Relaxed structures from a DFT study of Pt on Zr's site at the coherent twin boundary through the cations on (111) in ZrN (Fm-3m)

They can include metastable forms and reference structures, such as a clean host or a free molecule. Learned potentials proposed many of the starting structures, and made any amorphous part.

A guest at one site (N126PtZr125), relaxed in r2SCAN:
252
Lattice="9.7285 0 0 -4.8643 8.4252 0 0 0 37.2119" pbc="T T T"
Zr 1.622 0.936 1.26
Zr 4.867 0.942 1.271
Zr 8.11 0.941 1.268
Zr -0.003 3.742 1.272
Zr 3.25 3.744 1.271
Zr 6.486 3.745 1.264
Zr -1.625 6.552 1.272
Zr 1.626 6.556 1.252
Zr 4.87 6.553 1.268
N 0.004 1.873 2.592
N 3.239 1.87 2.586
N 6.488 1.873 2.583
N -1.619 4.682 2.581
N 1.62 4.674 2.57
N 4.867 4.682 2.583
N -3.24 7.492 2.592
N -0.006 7.492 2.57
N 3.248 7.492 2.574
Zr 0.003 0.002 3.909
Zr 3.238 0.006 3.917
Zr 1.624 2.801 3.917
Zr 4.87 2.812 3.907
Zr 8.097 2.817 3.903
Zr 0.011 5.623 3.897
Zr 3.235 5.616 3.886
Zr 6.488 5.604 3.903
Zr 1.616 8.419 3.886
N 8.117 0.949 5.249
N 1.636 6.561 5.196
N 4.881 6.555 5.249
N 1.62 0.936 5.271
N 4.854 0.947 5.252
N -0.009 3.725 5.255
N 3.247 3.73 5.252
N 6.489 3.746 5.259
N -1.643 6.555 5.255
Zr 1.617 4.716 6.52
Zr 0.028 7.468 6.52
Zr 3.198 7.463 6.521
Zr 0.034 1.865 6.607
Zr 3.219 1.858 6.62
Zr 6.482 1.874 6.554
Zr -1.621 4.681 6.57
Zr 4.864 4.676 6.554
Zr -3.233 7.522 6.607
N 4.733 8.349 7.72
N 1.659 2.947 7.792
N -0.004 5.614 7.848
N 3.238 5.618 7.844
N -1.483 8.388 7.792
N 1.62 8.42 7.844
N -1.604 2.797 7.851
N 4.842 2.795 7.856
N -3.244 5.638 7.851
Pt 1.137 0.656 9.247
Zr 4.861 0.899 9.247
Zr 8.049 0.911 9.247
Zr 0.043 3.734 9.247
Zr 6.474 3.738 9.247
Zr 3.209 3.76 9.247
Zr 1.604 6.543 9.247
Zr 4.813 6.515 9.247
Zr -1.609 6.596 9.247
N -1.604 2.797 10.642
N 4.842 2.795 10.637
N -3.244 5.638 10.642
N -0.004 5.614 10.646
N 1.659 2.947 10.702
N 3.238 5.618 10.65
N -1.483 8.388 10.702
N 1.62 8.42 10.65
N 4.733 8.349 10.774
Zr 0.034 1.865 11.887
Zr 3.219 1.858 11.874
Zr 6.482 1.874 11.939
Zr -1.621 4.681 11.924
Zr 4.864 4.676 11.939
Zr -3.233 7.522 11.887
Zr 1.617 4.716 11.974
Zr 0.028 7.468 11.974
Zr 3.198 7.463 11.973
N 1.62 0.936 13.223
N 4.854 0.947 13.242
N 8.117 0.949 13.245
N -0.009 3.725 13.239
N 3.247 3.73 13.242
N 6.489 3.746 13.235
N -1.643 6.555 13.239
N 4.881 6.555 13.245
N 1.636 6.561 13.297
Zr 0.003 0.002 14.585
Zr 3.238 0.006 14.577
Zr 1.624 2.801 14.577
Zr 4.87 2.812 14.587
Zr 8.097 2.817 14.591
Zr 0.011 5.623 14.597
Zr 3.235 5.616 14.608
Zr 6.488 5.604 14.591
Zr 1.616 8.419 14.608
N 0.004 1.873 15.902
N 3.239 1.87 15.908
N 6.488 1.873 15.911
N -1.619 4.682 15.913
N 1.62 4.674 15.924
N 4.867 4.682 15.911
N -3.24 7.492 15.902
N -0.006 7.492 15.924
N 3.248 7.492 15.92
Zr 1.622 0.936 17.234
Zr 4.867 0.942 17.223
Zr 8.11 0.941 17.226
Zr -0.003 3.742 17.222
Zr 3.25 3.744 17.223
Zr 6.486 3.745 17.23
Zr -1.625 6.552 17.222
Zr 1.626 6.556 17.242
Zr 4.87 6.553 17.226
N 0 0 18.552
N 3.247 0 18.55
N 6.485 0.002 18.554
N -1.619 2.81 18.557
N 1.623 2.812 18.55
N 4.864 2.808 18.558
N -3.24 5.618 18.557
N 0.002 5.618 18.55
N 3.244 5.616 18.554
Zr 0.003 1.872 19.88
Zr 3.242 1.872 19.882
Zr 6.488 1.87 19.88
Zr -1.617 4.683 19.882
Zr 1.622 4.679 19.883
Zr 4.864 4.683 19.88
Zr -3.242 7.492 19.88
Zr -0.001 7.49 19.883
Zr 3.245 7.49 19.882
N 1.622 0.937 21.198
N 4.866 0.939 21.193
N 8.11 0.938 21.195
N 0.001 3.743 21.195
N 3.246 3.745 21.193
N 6.487 3.745 21.191
N -1.623 6.554 21.195
N 1.623 6.554 21.193
N 4.867 6.554 21.195
Zr 0 0 22.512
Zr 3.248 0 22.512
Zr 6.487 0.001 22.515
Zr -1.621 2.81 22.514
Zr 1.624 2.813 22.512
Zr 4.866 2.81 22.514
Zr -3.241 5.617 22.514
Zr 0.003 5.619 22.514
Zr 3.244 5.617 22.515
N 0.003 1.872 23.865
N 3.243 1.872 23.865
N 6.488 1.873 23.864
N -1.618 4.683 23.864
N 1.622 4.68 23.867
N 4.866 4.682 23.864
N -3.241 7.492 23.865
N -0.001 7.49 23.867
N 3.248 7.492 23.865
Zr 1.623 0.937 25.175
Zr 4.868 0.938 25.173
Zr 8.107 0.937 25.173
Zr 0.001 3.747 25.174
Zr 3.246 3.747 25.173
Zr 6.487 3.745 25.169
Zr -1.619 6.553 25.174
Zr 1.623 6.554 25.168
Zr 4.865 6.553 25.173
N 0.002 0.001 26.451
N 3.245 0.001 26.451
N 6.487 0.001 26.452
N -1.62 2.81 26.452
N 1.623 2.81 26.451
N 4.866 2.81 26.452
N -3.241 5.618 26.452
N 0.002 5.618 26.452
N 3.245 5.618 26.452
Zr 0.002 1.874 27.853
Zr 3.246 1.874 27.853
Zr 6.488 1.874 27.853
Zr -1.619 4.682 27.853
Zr 1.623 4.683 27.853
Zr 4.866 4.682 27.853
Zr -3.24 7.49 27.853
Zr 0.003 7.49 27.853
Zr 3.244 7.49 27.853
N 0.002 0.001 29.255
N 3.245 0.001 29.255
N 6.487 0.001 29.254
N -1.62 2.81 29.254
N 1.623 2.81 29.255
N 4.866 2.81 29.254
N -3.241 5.618 29.254
N 0.002 5.618 29.254
N 3.245 5.618 29.254
Zr 1.623 0.937 30.531
Zr 4.868 0.938 30.533
Zr 8.107 0.937 30.532
Zr 0.001 3.747 30.532
Zr 3.246 3.747 30.533
Zr 6.487 3.745 30.537
Zr -1.619 6.553 30.532
Zr 1.623 6.554 30.538
Zr 4.865 6.553 30.532
N 0.003 1.872 31.841
N 3.243 1.872 31.841
N 6.488 1.873 31.842
N -1.618 4.683 31.842
N 1.622 4.68 31.839
N 4.866 4.682 31.842
N -3.241 7.492 31.841
N -0.001 7.49 31.839
N 3.248 7.492 31.841
Zr 0 0 33.194
Zr 3.248 0 33.194
Zr 6.487 0.001 33.19
Zr -1.621 2.81 33.192
Zr 1.624 2.813 33.194
Zr 4.866 2.81 33.192
Zr -3.241 5.617 33.192
Zr 0.003 5.619 33.192
Zr 3.244 5.617 33.19
N 1.622 0.937 34.508
N 4.866 0.939 34.512
N 8.11 0.938 34.511
N 0.001 3.743 34.511
N 3.246 3.745 34.512
N 6.487 3.745 34.515
N -1.623 6.554 34.511
N 1.623 6.554 34.513
N 4.867 6.554 34.511
Zr 0.003 1.872 35.826
Zr 3.242 1.872 35.824
Zr 6.488 1.87 35.825
Zr -1.617 4.683 35.824
Zr 1.622 4.679 35.823
Zr 4.864 4.683 35.825
Zr -3.242 7.492 35.826
Zr -0.001 7.49 35.823
Zr 3.245 7.49 35.824
N -1.619 2.81 37.149
N 4.864 2.808 37.148
N -3.24 5.618 37.149
N 0 0 37.154
N 3.247 0 37.156
N 6.485 0.002 37.152
N 1.623 2.812 37.156
N 0.002 5.618 37.156
N 3.244 5.616 37.152

A guest at one site (N126PtZr125), relaxed in r2SCAN:
252
Lattice="9.7285 0 0 -4.8643 8.4252 0 0 0 37.2119" pbc="T T T"
Zr 1.622 0.937 1.262
Zr 4.865 0.942 1.274
Zr 8.108 0.942 1.274
Zr -0.003 3.742 1.274
Zr 3.248 3.742 1.274
Zr 6.487 3.745 1.266
Zr -1.625 6.551 1.274
Zr 1.622 6.553 1.251
Zr 4.87 6.551 1.274
N 0.004 1.871 2.595
N 3.241 1.871 2.595
N 6.487 1.873 2.584
N -1.62 4.681 2.584
N 1.622 4.673 2.575
N 4.865 4.681 2.584
N -3.242 7.493 2.595
N -0.006 7.494 2.575
N 3.251 7.494 2.575
Zr 0.011 0.006 3.925
Zr 3.234 0.006 3.925
Zr 1.622 2.798 3.925
Zr 4.876 2.815 3.91
Zr 8.097 2.815 3.91
Zr 0.008 5.622 3.896
Zr 3.236 5.622 3.896
Zr 6.487 5.605 3.91
Zr 1.622 8.417 3.896
N 1.623 6.554 5.192
N 1.622 0.937 5.282
N 4.851 0.953 5.258
N 8.122 0.953 5.259
N -0.006 3.725 5.258
N 3.251 3.725 5.258
N 6.487 3.745 5.266
N -1.641 6.558 5.258
N 4.886 6.558 5.259
Zr 1.622 4.729 6.513
Zr 0.042 7.466 6.513
Zr 3.203 7.466 6.513
Zr 0.031 1.855 6.624
Zr 3.214 1.855 6.623
Zr 6.487 1.872 6.563
Zr -1.62 4.682 6.563
Zr 4.865 4.682 6.563
Zr -3.242 7.525 6.624
N 6.487 0.001 7.846
N 1.623 2.972 7.786
N 0 5.617 7.846
N 3.244 5.617 7.846
N -1.479 8.344 7.786
N 4.724 8.344 7.786
N -1.597 2.796 7.861
N 4.842 2.796 7.861
N -3.242 5.644 7.861
Pt 1.622 0.936 9.247
Zr 4.857 0.897 9.247
Zr 8.116 0.897 9.247
Zr 6.487 3.745 9.247
Zr 0.039 3.758 9.247
Zr 3.206 3.758 9.247
Zr -1.59 6.58 9.247
Zr 1.622 6.553 9.247
Zr 4.835 6.58 9.247
N 6.487 0.001 10.648
N -1.597 2.796 10.633
N 4.842 2.796 10.633
N -3.242 5.644 10.633
N 0 5.617 10.648
N 3.244 5.617 10.648
N 1.623 2.972 10.708
N -1.479 8.344 10.708
N 4.724 8.344 10.708
Zr 0.031 1.855 11.87
Zr 3.214 1.855 11.871
Zr 6.487 1.872 11.93
Zr -1.62 4.682 11.931
Zr 4.865 4.682 11.93
Zr -3.242 7.525 11.87
Zr 1.622 4.729 11.981
Zr 0.042 7.466 11.981
Zr 3.203 7.466 11.981
N 1.622 0.937 13.212
N 4.851 0.953 13.235
N 8.122 0.953 13.235
N -0.006 3.725 13.235
N 3.251 3.725 13.235
N 6.487 3.745 13.228
N -1.641 6.558 13.235
N 4.886 6.558 13.235
N 1.623 6.554 13.302
Zr 0.011 0.006 14.569
Zr 3.234 0.006 14.569
Zr 1.622 2.798 14.569
Zr 4.876 2.815 14.584
Zr 8.097 2.815 14.584
Zr 0.008 5.622 14.598
Zr 3.236 5.622 14.598
Zr 6.487 5.605 14.584
Zr 1.622 8.417 14.598
N 0.004 1.871 15.899
N 3.241 1.871 15.899
N 6.487 1.873 15.91
N -1.62 4.681 15.91
N 1.622 4.673 15.919
N 4.865 4.681 15.91
N -3.242 7.493 15.899
N -0.006 7.494 15.919
N 3.251 7.494 15.919
Zr 1.622 0.937 17.232
Zr 4.865 0.942 17.22
Zr 8.108 0.942 17.22
Zr -0.003 3.742 17.22
Zr 3.248 3.742 17.22
Zr 6.487 3.745 17.228
Zr -1.625 6.551 17.22
Zr 1.622 6.553 17.243
Zr 4.87 6.551 17.22
N 6.487 0.002 18.549
N 1.622 2.812 18.547
N 0 5.617 18.549
N 3.245 5.617 18.549
N -1.617 8.424 18.547
N 4.862 8.424 18.547
N -1.62 2.809 18.554
N 4.865 2.809 18.554
N -3.242 5.618 18.554
Zr 0.003 1.872 19.877
Zr 3.242 1.872 19.877
Zr 6.487 1.869 19.877
Zr -1.617 4.683 19.877
Zr 1.622 4.679 19.88
Zr 4.862 4.683 19.877
Zr -3.242 7.492 19.877
Zr -0.001 7.491 19.88
Zr 3.246 7.491 19.879
N 1.622 0.937 21.195
N 4.864 0.939 21.192
N 8.109 0.939 21.192
N 0 3.743 21.192
N 3.245 3.743 21.192
N 6.487 3.745 21.188
N -1.622 6.553 21.192
N 1.622 6.554 21.189
N 4.867 6.553 21.192
Zr 3.246 -0.001 22.511
Zr 6.487 0 22.513
Zr -1.621 2.809 22.512
Zr 1.622 2.812 22.511
Zr 4.866 2.809 22.512
Zr -3.242 5.617 22.512
Zr 0.002 5.618 22.513
Zr 3.243 5.618 22.513
Zr 4.863 8.424 22.511
N 0.002 1.872 23.863
N 3.243 1.872 23.863
N 6.487 1.872 23.863
N -1.62 4.682 23.863
N 1.622 4.679 23.865
N 4.864 4.682 23.863
N -3.242 7.491 23.863
N -0.001 7.491 23.865
N 3.246 7.491 23.865
Zr 1.622 0.937 25.173
Zr 4.867 0.937 25.172
Zr 8.107 0.937 25.172
Zr 0 3.746 25.172
Zr 3.245 3.746 25.172
Zr 6.487 3.745 25.168
Zr -1.62 6.552 25.172
Zr 1.622 6.553 25.168
Zr 4.865 6.552 25.172
N 0 0 26.45
N 3.245 0 26.45
N 6.487 0.001 26.452
N -1.621 2.809 26.451
N 1.622 2.81 26.45
N 4.866 2.809 26.451
N -3.242 5.617 26.451
N 0.001 5.617 26.452
N 3.244 5.617 26.452
Zr 0.001 1.873 27.853
Zr 3.244 1.873 27.853
Zr 6.487 1.873 27.853
Zr -1.62 4.681 27.853
Zr 1.622 4.682 27.853
Zr 4.865 4.681 27.853
Zr -3.242 7.489 27.853
Zr 0.001 7.489 27.853
Zr 3.243 7.489 27.853
N 0 0 29.255
N 3.245 0 29.255
N 6.487 0.001 29.254
N -1.621 2.809 29.254
N 1.622 2.81 29.255
N 4.866 2.809 29.254
N -3.242 5.617 29.254
N 0.001 5.617 29.254
N 3.244 5.617 29.254
Zr 1.622 0.937 30.533
Zr 4.867 0.937 30.533
Zr 8.107 0.937 30.533
Zr 0 3.746 30.534
Zr 3.245 3.746 30.533
Zr 6.487 3.745 30.538
Zr -1.62 6.552 30.534
Zr 1.622 6.553 30.538
Zr 4.865 6.552 30.533
N 0.002 1.872 31.843
N 3.243 1.872 31.843
N 6.487 1.872 31.843
N -1.62 4.682 31.843
N 1.622 4.679 31.841
N 4.864 4.682 31.843
N -3.242 7.491 31.843
N -0.001 7.491 31.841
N 3.246 7.491 31.841
Zr 3.246 -0.001 33.195
Zr 6.487 0 33.192
Zr -1.621 2.809 33.193
Zr 1.622 2.812 33.195
Zr 4.866 2.809 33.193
Zr -3.242 5.617 33.193
Zr 0.002 5.618 33.192
Zr 3.243 5.618 33.192
Zr 4.863 8.424 33.195
N 1.622 0.937 34.511
N 4.864 0.939 34.514
N 8.109 0.939 34.514
N 0 3.743 34.514
N 3.245 3.743 34.514
N 6.487 3.745 34.517
N -1.622 6.553 34.514
N 1.622 6.554 34.516
N 4.867 6.553 34.514
Zr 0.003 1.872 35.829
Zr 3.242 1.872 35.829
Zr 6.487 1.869 35.829
Zr -1.617 4.683 35.829
Zr 1.622 4.679 35.826
Zr 4.862 4.683 35.829
Zr -3.242 7.492 35.829
Zr -0.001 7.491 35.826
Zr 3.246 7.491 35.826
N 6.487 0.002 37.157
N -1.62 2.809 37.152
N 1.622 2.812 37.159
N 4.865 2.809 37.152
N -3.242 5.618 37.152
N 0 5.617 37.157
N 3.245 5.617 37.157
N -1.617 8.424 37.159
N 4.862 8.424 37.159

A guest at one site (N126PtZr125), relaxed in r2SCAN:
252
Lattice="9.7285 0 0 -4.8643 8.4252 0 0 0 37.2119" pbc="T T T"
Zr 1.621 0.936 1.26
Zr 4.864 0.94 1.266
Zr 8.108 0.94 1.266
Zr -0.003 3.742 1.266
Zr 3.246 3.742 1.266
Zr 6.486 3.745 1.259
Zr -1.625 6.551 1.266
Zr 1.621 6.553 1.251
Zr 4.868 6.551 1.266
N 0.003 1.871 2.585
N 3.24 1.871 2.585
N 6.486 1.873 2.576
N -1.622 4.68 2.576
N 1.621 4.673 2.571
N 4.865 4.68 2.576
N -3.243 7.493 2.585
N -0.006 7.493 2.571
N 3.249 7.493 2.571
Zr 0.005 0.003 3.907
Zr 3.238 0.003 3.907
Zr 1.621 2.803 3.907
Zr 4.873 2.813 3.901
Zr 8.099 2.813 3.901
Zr 0.006 5.62 3.886
Zr 3.237 5.62 3.886
Zr 6.486 5.607 3.901
Zr 1.621 8.419 3.886
N 1.621 0.936 5.245
N 4.858 0.944 5.244
N 8.113 0.944 5.244
N -0.004 3.736 5.244
N 3.246 3.736 5.244
N -1.631 6.554 5.244
N 1.621 6.553 5.186
N 4.874 6.554 5.244
N 6.486 3.745 5.255
Zr 1.621 4.72 6.519
Zr 0.034 7.469 6.519
Zr 3.209 7.469 6.519
Zr 0.034 1.853 6.597
Zr 3.209 1.853 6.597
Zr 6.486 1.873 6.557
Zr -1.622 4.68 6.557
Zr 4.865 4.68 6.557
Zr -3.243 7.528 6.597
N 6.486 0.004 7.839
N -1.602 2.797 7.849
N 4.845 2.797 7.849
N 1.621 2.912 7.763
N -3.243 5.639 7.849
N -0.004 5.615 7.839
N 3.247 5.615 7.839
N -1.532 8.373 7.763
N 4.775 8.373 7.763
Zr 4.848 0.903 9.224
Zr 8.123 0.903 9.224
Zr 0.037 3.747 9.224
Zr 3.206 3.747 9.224
Zr 6.486 3.745 9.247
Zr -1.601 6.583 9.224
Zr 1.621 6.553 9.239
Zr 4.844 6.583 9.224
Pt 1.621 0.936 9.899
N 6.486 -0.001 10.646
N -1.599 2.795 10.637
N 4.842 2.795 10.637
N -3.243 5.643 10.637
N 0.001 5.617 10.646
N 3.242 5.617 10.646
N 1.621 2.994 10.659
N -1.46 8.332 10.659
N 4.703 8.332 10.659
Zr -0.008 1.877 11.937
Zr 3.251 1.877 11.937
Zr 6.486 1.868 11.932
Zr -1.618 4.683 11.932
Zr 4.86 4.683 11.932
Zr -3.243 7.48 11.937
Zr 1.621 4.715 11.98
Zr 0.03 7.472 11.98
Zr 3.213 7.472 11.98
N 1.621 0.936 13.248
N 4.85 0.952 13.24
N 8.122 0.952 13.24
N -0.006 3.724 13.24
N 3.249 3.724 13.24
N 6.486 3.745 13.231
N -1.642 6.558 13.24
N 4.885 6.558 13.24
N 1.621 6.553 13.271
Zr 0.002 0.001 14.589
Zr 3.241 0.001 14.589
Zr 1.621 2.806 14.589
Zr 4.877 2.816 14.598
Zr 8.094 2.816 14.598
Zr 0.004 5.619 14.594
Zr 3.239 5.619 14.594
Zr 6.486 5.602 14.598
Zr 1.621 8.421 14.594
N 0.001 1.871 15.912
N 3.241 1.871 15.912
N 6.486 1.868 15.921
N -1.618 4.683 15.921
N 1.621 4.68 15.928
N 4.861 4.683 15.921
N -3.243 7.491 15.912
N -0.001 7.489 15.928
N 3.243 7.489 15.928
Zr 1.621 0.936 17.24
Zr 4.864 0.941 17.23
Zr 8.107 0.941 17.23
Zr -0.004 3.742 17.23
Zr 3.247 3.742 17.23
Zr 6.486 3.745 17.229
Zr -1.626 6.551 17.23
Zr 1.621 6.553 17.237
Zr 4.868 6.551 17.23
N 6.486 -0.001 18.554
N -1.623 2.809 18.561
N 1.621 2.812 18.555
N 4.865 2.809 18.561
N -3.243 5.615 18.561
N 0.001 5.617 18.554
N 3.242 5.617 18.554
N -1.618 8.423 18.555
N 4.861 8.423 18.555
Zr 0.003 1.871 19.882
Zr 3.24 1.871 19.882
Zr 6.486 1.869 19.884
Zr -1.619 4.682 19.884
Zr 1.621 4.679 19.884
Zr 4.862 4.682 19.884
Zr -3.243 7.493 19.882
Zr -0.001 7.49 19.884
Zr 3.244 7.49 19.884
N 1.621 0.936 21.203
N 4.863 0.938 21.196
N 8.108 0.938 21.196
N -0.001 3.743 21.196
N 3.244 3.743 21.196
N 6.486 3.745 21.193
N -1.624 6.553 21.196
N 1.621 6.553 21.194
N 4.866 6.553 21.196
Zr 1.621 2.813 22.516
Zr 4.866 2.809 22.518
Zr 8.106 2.809 22.518
Zr 0.002 5.618 22.519
Zr 3.241 5.618 22.519
Zr 6.486 5.615 22.518
Zr -1.617 8.423 22.516
Zr 1.621 8.423 22.519
Zr 4.86 8.423 22.516
N 0.002 1.871 23.865
N 3.241 1.871 23.865
N 6.486 1.871 23.866
N -1.62 4.681 23.866
N 1.621 4.678 23.868
N 4.863 4.681 23.866
N -3.243 7.492 23.865
N -0.003 7.491 23.868
N 3.246 7.491 23.868
Zr 1.621 0.936 25.176
Zr 4.865 0.936 25.173
Zr 8.106 0.936 25.173
Zr -0.001 3.745 25.173
Zr 3.244 3.745 25.173
Zr 6.486 3.745 25.17
Zr -1.621 6.552 25.173
Zr 1.621 6.553 25.167
Zr 4.864 6.552 25.173
N 3.244 -0.001 26.453
N 6.486 0 26.454
N 9.728 -0.001 26.453
N -1.622 2.809 26.453
N 1.621 2.81 26.453
N 4.865 2.809 26.453
N -3.243 5.616 26.453
N 0 5.617 26.454
N 3.242 5.617 26.454
Zr 0 1.872 27.854
Zr 3.243 1.872 27.854
Zr 6.486 1.872 27.855
Zr -1.621 4.681 27.855
Zr 1.621 4.681 27.854
Zr 4.864 4.681 27.855
Zr -3.243 7.489 27.854
Zr 0.001 7.489 27.854
Zr 3.242 7.489 27.854
N 0 0 29.256
N 3.243 0 29.256
N 6.486 0 29.255
N -1.622 2.809 29.255
N 1.621 2.809 29.256
N 4.865 2.809 29.255
N -3.243 5.616 29.255
N 0 5.617 29.255
N 3.243 5.617 29.255
Zr 1.621 0.936 30.533
Zr 4.865 0.936 30.531
Zr 8.106 0.936 30.531
Zr -0.001 3.745 30.531
Zr 3.243 3.745 30.531
Zr 6.486 3.745 30.535
Zr -1.621 6.552 30.531
Zr 1.621 6.553 30.532
Zr 4.864 6.552 30.531
N 0.001 1.872 31.839
N 3.242 1.872 31.839
N 6.486 1.872 31.84
N -1.621 4.681 31.84
N 1.621 4.679 31.838
N 4.864 4.681 31.84
N -3.243 7.49 31.839
N -0.001 7.49 31.838
N 3.244 7.49 31.838
Zr 3.244 0 33.192
Zr 9.728 0 33.192
Zr -1.621 2.808 33.191
Zr 1.621 2.809 33.192
Zr 4.863 2.808 33.191
Zr -3.243 5.618 33.191
Zr 0.001 5.617 33.191
Zr 3.242 5.617 33.191
Zr 1.621 8.424 33.191
N 1.621 0.936 34.509
N 4.864 0.937 34.51
N 8.107 0.937 34.51
N -0.001 3.744 34.51
N 3.244 3.744 34.51
N 6.486 3.745 34.511
N -1.623 6.552 34.51
N 1.621 6.553 34.512
N 4.865 6.552 34.51
Zr 0 1.872 35.822
Zr 3.242 1.872 35.822
Zr 6.486 1.87 35.823
Zr -1.62 4.682 35.823
Zr 1.621 4.679 35.818
Zr 4.863 4.682 35.823
Zr -3.243 7.489 35.822
Zr -0.002 7.49 35.818
Zr 3.245 7.49 35.818
N 6.486 0.001 37.148
N -1.621 2.808 37.146
N 4.864 2.808 37.146
N -3.243 5.617 37.146
N -0.001 5.616 37.148
N 3.244 5.616 37.148
N 1.621 2.811 37.15
N -1.619 8.424 37.15
N 4.862 8.424 37.15
